Simulation summary

When 4H-Ge (P63/mmc) (+1.5% shear strain between [0001] and [11-20]) is calculated with PBEsol0, the calculated band gap is 1.04 eV.
When trigonal ordered In0.5Ga0.5P (P3m1) is calculated with AM05, the calculated band gap is 0.64 eV. In the lab, In0.5Ga0.5P (alloy, F-43m) shows a band gap of 1.98 eV.